Formula; Space group; System; Method; Remark; Result
reduced-density amorphous InGaZnO4 (ρ = 5.53 g cm⁻³); -; "In atom (bonded to 5 O; to 6 O without the defect; 2.62 Å from the defect) at an O vacancy (charge +2; the missing O was bonded to 2 In and 2 Ga; nearest metals In at 2.3 Å, Ga at 2.5 Å, In at 2.6 Å, Ga at 3.0 Å and Ga at 3.3 Å)"; HSE06 on r2SCAN geometries; "such values missed their lab check, which had only other elements; a learned potential made the glass"; quadrupole coupling C_Q of ¹¹⁵In 151 MHz
amorphous In-Ga-O with In:Ga = 2:1; -; "Ga atom (bonded to 5 O; 3.88 Å from the defect) at an O vacancy holding two H (charge 0; as two H on metals; the missing O was bonded to 4 In; nearest metals In at 2.1 Å, In at 2.2 Å, In at 2.6 Å, In at 2.6 Å and In at 3.5 Å)"; HSE06 on r2SCAN geometries; "such values missed their lab check; a learned potential made the glass"; quadrupole coupling C_Q of ⁷¹Ga 6.6 MHz
NH3* → NH2* + H* on the Si-terminated TaSi2(10-12) surface; -; -; r2SCAN+rVV10//rev-vdW-DF2; the same calculation in rev-vdW-DF2 missed its lab check; "activation barrier from the adsorbed reactant 1.05 eV; energy of the transition state relative to the gas-phase reactant 0.07 eV"
dissociative electron ionisation of an isolated SOF4 molecule giving neutral SF4, O⁺ and 2 outgoing electrons; -; -; B2GP-PLYP-D3(BJ)//ωB97X-D3(BJ); not checked against measurements; thermochemical threshold energy at 0 K 17.21 eV
wurtzite-phase ZnO with an uncompensated oxygen vacancy concentration of 6.25% of O sites; -; no applied stress or strain, Zn48O45 cell, mono-domain; HSE; not checked against measurements; "elastic constant C11 194 GPa; elastic constant C12 102 GPa; elastic constant C13 86 GPa; elastic constant C33 195 GPa; elastic constant C44 43 GPa"
bcc Mo(110) / W-terminated W5Si3-type W5Si3(110) junction; -; bottom-to-top order, 18:4 surface-cell match, maximum strain 2.3%, 7° twist between close-packed rows of successive crystals; r²SCAN; an idealized interface; "interlayer spacing (between the lower Mo and the upper W5Si3) 2.42 Å; shortest Mo-Si distance (between the lower Mo and the upper W5Si3) 2.60 Å; shortest Mo-W distance (between the lower Mo and the upper W5Si3) 2.41 Å"
gas-phase reaction HfCl(OMe)3 → Hf(OMe)3 + Cl; -; -; ωB97M-V//PBE0-D3(BJ); not checked against measurements; "bond dissociation enthalpy at 298 K 523.2 kJ/mol; Gibbs energy of reaction at 298 K and 1 bar 472 kJ/mol; Gibbs energy of reaction at 500 K and 1 bar 436 kJ/mol; Gibbs energy of reaction at 700 K and 1 bar 399 kJ/mol"
the Σ65 (810)[001] symmetric tilt grain boundary in diamond-cubic Si; -; -; r²SCAN; not checked against measurements; "work of separation to the crystal's plain, relaxed faces 2.61 J/m²; work of cleaving the perfect crystal on the boundary's planes 3.34 J/m²"
(Er, H) co-doped anatase TiO2 (1 Er_Ti + 1 H_i in 8 f.u.); -; space group Cm, lowest-energy configuration sampled, fully relaxed at zero pressure; DD-PBE0 on r2SCAN+rVV10 geometries; "not checked against measurements; 4f levels left out"; calculated band gap 3.72 eV
Al0.25Ga0.75N capped with Si3N4 on its polar surfaces; -; "N atom (bonded to 3 Si at 1.69 to 1.83 Å; 2.6 Å from the defect's centre; 5.1 Å into the amorphous Si3N4 from the interface at the metal face (0001) of Al0.25Ga0.75N) at an N dangling bond (backed by two Si) (charge 0; spin moment 1 μB; 3.3 Å into the amorphous Si3N4 from the interface at the metal face (0001) of Al0.25Ga0.75N) in a stack"; HSE; one small model of the interface; intrinsic-atomic-orbital (IAO) charge of N (ground state) -1.08 e
*HCOOH → *HCOO + *H over Mo(111); -; -; optB88-vdW//rev-vdW-DF2; not checked against measurements; reaction energy (each species adsorbed separately) -1.10 eV
gaseous ZnH(OiPr); -; name: hydrido(isopropoxo)zinc; ωB97M-V//ωB97X-D3(BJ); the ion is at best metastable; "Zn 4s share of the extra electron's orbital in the relaxed anion 37 %; H 1s share of the extra electron's orbital in the relaxed anion 19 %; O 2p share of the extra electron's orbital in the relaxed anion 5 %; share of the extra electron's orbital in the relaxed anion that lies outside the free atoms' occupied shells 36 %; root-mean-square radius of the extra electron's orbital in the relaxed anion 2.3 Å"
interface between Si4O5N2 and Si(001); -; Si dangling bond (backed by three Si, a model of the Pb1 centre) near the interface, 1.0 Å into the Si from interface 2, total charge -1, reaction: Si-H → bare Si + H in a nearby bond; HSE; "one path at one site in one model; the products have a lower arrangement; a carrier stays in the bands, so the reacting atoms have another charge; this method missed its lab check"; "reverse barrier 0.36 eV; reaction energy (final less initial state) 2.12 eV"
CH2CHCH2/CoSi2(111) adlayer system with Si termination; -; supercell area of 1.12 nm²; RPBE//rev-vdW-DF2; "not checked against measurements; the surface itself rearranges; the thin slab's top layer has slid"; "mean formation energy per adsorbate (4.5 per nm², against CH4(g) and H2(g)) 3.77 eV; mean formation energy per adsorbate (5.4 per nm², against CH4(g) and H2(g)) 3.87 eV; mean formation energy per adsorbate (6.3 per nm², against CH4(g) and H2(g)) 3.95 eV; mean formation energy per adsorbate (8.1 per nm², against CH4(g) and H2(g)) 4.13 eV"
a-In–Ga–Zn–O with cation ratio In:Ga:Zn = 3:2:1; -; "O atom (neighbours Ga at 1.81 Å (which has 4 O), In at 2.14 Å (6 O), In at 2.16 Å (4 O); 2.74 Å from the defect) at an O vacancy holding two H (charge 0; as two H on metals; the missing O was bonded to 2 In, 1 Ga and 1 Zn; nearest metals Zn at 1.9 Å, Ga at 2.1 Å, In at 2.5 Å, In at 3.1 Å and In at 3.6 Å)"; HSE06 on r2SCAN geometries; "such values missed their lab check; a learned potential made the glass"; "quadrupole coupling C_Q of ¹⁷O 4.99 MHz; field-gradient asymmetry η 0.38"
atomic N adsorbed on hydroxylated wurtzite ZnO(0001), with 5.6 bridging OH per nm²; -; coverage of 0.92 nm⁻²; rev-vdW-DF2//r2SCAN+rVV10; "not checked against measurements; the slab has an unscreened polarization field; a bond of the surface opens"; "adsorption energy (negative if bound) -2.22 eV; adsorption energy (against half a free N2 molecule) 2.94 eV"
a-In–Ga–Zn–O with cation ratio In:Ga:Zn = 10:1:1; -; "O atom (bonded to 4 In; 3.82 Å from the defect) at an O vacancy holding one H (charge +1; as H on metal; the missing O was bonded to 3 In; nearest metals In at 2.1 Å, In at 2.2 Å, In at 2.3 Å, In at 3.5 Å and In at 3.8 Å)"; r²SCAN; "such values missed their lab check; a learned potential made the glass"; "quadrupole coupling C_Q of ¹⁷O 1.58 MHz; field-gradient asymmetry η 0.64"
amorphous Al2O3 with 7.2 OH per nm²; -; "reaction [C6H5N]H* + Ru(EtCp)2 → [C6H5N]Ru(EtCp)* + EtCpH (Ru(EtCp)2 = bis(ethylcyclopentadienyl)ruthenium) at a full inhibitor layer of aniline (bound by aniline + OH* → C6H6N* + H2O; 4.5 per nm²), less one molecule per cell,, 1.11 nm² cell, gas at 10 Pa"; transition-state theory on rev-vdW-DF2//r2SCAN+rVV10; "not checked against measurements; a higher saddle may lie on the way; crowded by its periodic images; one patch of a glass that a learned potential made; the slab has a lower form; with estimated vibrations"; "Arrhenius activation energy of the reaction from the adsorbed state (250 °C) 3.84 eV; log10 of the rate constant of the reaction from the adsorbed state in s⁻¹ (250 °C) -25.1"
a-In–Ga–Zn–O with cation ratio In:Ga:Zn = 1:2:1; -; "Zn atom (bonded to 4 O; 3.90 Å from the defect) at an O vacancy holding one H (charge +1; as H on metal; the missing O was bonded to 1 In, 2 Ga and 1 Zn; nearest metals Ga at 1.8 Å, Ga at 2.1 Å, In at 2.2 Å, Zn at 2.4 Å and Zn at 3.6 Å)"; LAK on r2SCAN geometries; "such values missed their lab check; a learned potential made the glass"; quadrupole coupling C_Q of ⁶⁷Zn -22.5 MHz
one Al atom on free-standing graphene with a 21.8° tilt boundary of pentagons and heptagons; -; where it lands; r2SCAN+rVV10; this method missed its lab check; distance from the sheet's mid-plane 2.12 Å
β-Si3N4(0001) with 6.0 OH and 6.0 NH per nm², carrying the product of Ru(dmbd)(CO)3 → Ru(dmbd)(CO)2* + CO; -; H2 adsorbed, 1.50 nm² cell; r2SCAN+rVV10; the slab has a lower form; "change in the cell's dipole moment on adsorption (positive if its positive end points outward) 0.00 e Å; zero-point correction to the adsorption energy 0.06 eV; harmonic entropy of adsorption (250 °C, 1 bar) -72 J/(mol K)"
single W-for-Si substitution 5.4 Å under the terminating Sc plane of ScSi(010); -; axes c < a < b; r2SCAN+rVV10 on rescaled rev-vdW-DF2 geometries; "the same calculation in rev-vdW-DF2 missed its lab check on pure metals; run without spin, though it may be magnetic"; substitution energy (W taken from solid W, Si returned to solid Si) 4.03 eV
single Sc atom on a freestanding h-BN sheet, one layer thick, with one N atom removed; -; adsorption site on approach from below; r2SCAN+rVV10; this method missed its lab check; height above the sheet's mid-plane -2.03 Å
product complex for the gas-phase ligand-exchange reaction TiCl4 + AlH(CH3)2 → TiHCl3 + Al(CH3)2Cl; -; in the singlet electronic state; ωB97X-D3(BJ); -; "Al-Cl distance (bond that the reaction forms) 2.29 Å; Al-Cl Mayer bond order (bond that the reaction forms) 0.60"
CHCC(a) → CHC(a) + C(a) on PtSi(011) (Si termination, b < a < c); -; -; optB88-vdW//rev-vdW-DF2; "the same calculation in rev-vdW-DF2 missed its lab check; the surface itself rearranges"; activation barrier from the adsorbed reactant 2.50 eV
amorphous Ta2O5 with 4.7 OH per 100 Å² of surface; -; "tricarbonyl(trimethylenemethane)ruthenium adsorbed on a full inhibitor layer of aniline (bound by aniline + OH* → C6H6N* + H2O; 3.9 per nm²), surface cell area 1.27 nm²"; r2SCAN+rVV10; "one patch of a glass that a learned potential made; the slab has a lower form"; "shortest distance from the molecule's C to an inhibitor's H 2.69 Å; height of the precursor's Ru above the undisturbed layer's top heavy atom 0.5 Å; net Bader charge of the adsorbed molecule -0.04 e"
gas-phase proton-transfer reaction RhCl(PF3)2 + CH3OH → Rh(CH3O)(PF3)2 + HCl; -; -; PW6B95-D3(BJ)//ωB97X-D3(BJ); the same calculation in ωB97M-V missed its lab check on transition metals' reaction enthalpies; reaction enthalpy at 298 K 62.9 kJ/mol
hydroxylated monoclinic HfO2(001) surface (7.6 bridging OH/nm²); -; "Hf atom (in C6H18HfN3; bonded to 3 N, and to 3 O of the surface) of the adsorbed product of the step O-H* + Hf(NMe2)4 → O-Hf(NMe2)3* + HNMe2, surface coverage 0.95 nm⁻²"; PBEsol ΔSCF on r2SCAN+rVV10 geometries; "its lab check passed, but had no case like this; its calibration, in a metal, may not carry over; the product may have lower forms; less sure for a transition metal in a compound"; core-level Hf 4f7/2 binding energy (from the vacuum level of the adsorbate-free surface, calibrated to one measured line) 20.23 eV
hexagonal HfRuSi; P-62m, #189; geometry optimized at the r²SCAN level; HSE; -; mean Fermi velocity 6.47 ×10⁵ m/s
cubic BaF2(211); Fm-3m, #225; fluorite-type structure, 16.4 Å slab, relaxed in the 1×1 cell, cut between atomic planes 1.26 Å apart, with Ba and F outermost on both sides, for the outermost F atom; r²SCAN; -; "outward displacement from the bulk site 1.02 Å; lateral displacement from the bulk site 3.04 Å; Bader charge -0.86 e; shortest F-Ba distance 2.509 Å"
interstitial O in a stack of monoclinic HfO2(010) between TiN(001) electrodes with 3.7 more O per nm²; -; 10.4 Å from the electrode's outer plane at interface 1, in the monoclinic HfO2, 9.4×10¹³ per cm²; r²SCAN; "one site in one model; the defect moves or rebonds away from this site"; "charge state at the electrode's Fermi level -2 e; number of Bader electrons that the electrode gains from the defect -0.84; Bader charge of the O atom -1.31 e; length of the O atom's shortest bond, to Hf 2.02 Å"
bare TiC(100) surface; -; "reaction HfCl4 → HfCl3* + Cl* at a full inhibitor layer of butanethiol (bound by BuSH → C4H9S* + H*; 2.5 per nm²), in-plane cell area 1.21 nm², pressure of the gas 10 Pa"; transition-state theory on r2SCAN+rVV10; "not checked against measurements; an unconfirmed saddle; the product can fall back, so it assumes a further step that takes 1 s; with estimated vibrations"; "log10 of the net rate per site in s⁻¹, ignoring competing reactions (150 °C) -8.6; log10 of the net rate per site in s⁻¹, ignoring competing reactions (250 °C) -6.8; log10 of the net rate per site in s⁻¹, ignoring competing reactions (350 °C) -5.5"